Simulation summary

- K2ZnF2Cl2 (I4/mmm): PET-MAD-S 1.6 (machine-learned potential) GH 11.20 GPa, E_VRH 29.60 GPa, elastic stiffness coefficient c11 42.47 GPa, elastic stiffness coefficient c12 7.84 GPa, elastic stiffness coefficient c13 22.64 GPa, elastic stiffness coefficient c33 81.13 GPa
- SnZrN2 (Ima2): DFT (PBE) (remark: doubtful: it includes the strain energy of another functional's geometry) heat of formation -0.69 eV per atom
- ScRuFe2O6 (R3), [0001]–[11-20] shear strain: +0.75%: DFT (PBEsol) net magnetic moment μ 0.10 μB per atom
- Ag2TaNbO6 (R3): TPSS hole effective mass (harmonic mean over directions) 1.734 mₑ
- cubic double perovskite Sr2ZnWO6, under 2 GPa pressure: GLLB-SC (remark: doubtful) electron band mass 2.15 mₑ
- FeZnO2 (C2/m): DFT (PBE) (remark: not the ground state; doubtful) DOS near EF (about ±0.4 eV) 0.539 states/eV per atom
- Ge2SSe (Pmn21): rev-vdW-DF2 unit-cell parameter a 3.792 Å, unit cell dimension b 10.83 Å, c 4.329 Å, ρ_calc 4.787 g/cm³, mean distance to the closest neighbouring atom 2.512 Å
- Cs3KV2F12 (P-4m2): PBE+U largest local spin magnetic moment μ_spin 0.980 Bohr magnetons